Simulation summary

With r2SCAN meta-GGA, we obtain for ordered Mg₀.₂Hg₀.₈S (P3m1) an average volume per atom of 25.5 Å^3/atom.